At the HSE06 level, MgAl28O42 (P3) shows a computed Eg of 4.4 eV.
According to an optimally tuned hybrid with spin-orbit coupling, barium indium oxide (Ba3In4O9) (R32, No. 155) has a computed Eg of 3.6 eV.